DFT results

When a parallel bilayer of GaSe with its upper layer shifted 1/6 of the cell's long diagonal from AbbA AbbA stacking (under a vertical pressure of 2 GPa, sites lettered from the bottom, anions in capitals, AbbA BccB is at 1/3) is calculated with r²SCAN+rVV10 (remark: not checked against measurements), the stacking energy (enthalpy) relative to AbbA BccB is 95.23 meV per unit cell, the interlayer separation measured between the facing planes of atoms is 3.345 angstrom and the electrostatic potential offset between vacuum plateaus (top minus bottom) is -6.0 mV. We ran PBEsol on the band of the rock of CH3 bonded to Si (mixed with the antisymmetric Si-C stretch of CH3 bonded to Si; the lower in wavenumber of 2 such; 2 modes per cell) at the reacting site after the step O-H* + SiMe3(NMe2) → O-SiMe3* + HNMe2 on hydroxyl-covered (0001) facet of hexagonal-phase La<sub>2</sub>O<sub>3</sub> (10.0 OH/nm²) (in-plane cell area of 1.2 nm²) (remark: such values missed their lab check in r2SCAN+rVV10; one of several forms of this termination; the product may have lower forms) and found that its harmonic vibrational frequency (intensity-weighted average) is 720 1/cm.